DFT results

Calculations on CsNbO3 (R3m) with DFT-LDA (remark: doubtful: the cell is unstable against strain in DFT) yield a Young's modulus (Hill average) of 103.5 GPa, a Poisson's ratio (Hill average) of 0.343, a longitudinal speed of sound in a polycrystal of 4.976 km/s, a transverse speed of sound in a polycrystal of 2.436 km/s and an elastic Debye temperature of 338.0 K.